Calculated properties

GaAs [F-43m, no. 216], Ga_As antisite at the Ga core of the Lomer edge dislocation, Burgers vector 1/2⟨110⟩, line along ⟨110⟩, glide plane (001), core structure: 5/7 ring, one defect per 16.0 Å of line
functional: DFT-r2SCAN
remark: the crystal between the cell's cores is strongly sheared
dNN(Ga) at the dislocation core, q = 0: 2.39 Å
Löwdin charge on Ga at the dislocation core in charge state 0: -0.13 e
distance from the dislocation core center to the most stable site, q = 0: 5.7 Å
Voronoi excess volume, before segregation, of its most favourable core site at charge 0: -0.9 %

BN [F-43m, no. 216], Ga replacing B at a full screw dislocation, b = 1/2⟨110⟩, ξ ∥ ⟨110⟩, lowest-energy core among those found, 10.2 Å of line per defect
functional: DFT-r2SCAN
nearest-neighbor distance of Ga in bulk, q = 0: 1.79 Å
net charge on the gallium atom from Löwdin population analysis, for the bulk defect with total charge 0: 1.00 e
V_rel in bulk (charge state 0): 9.7 Å3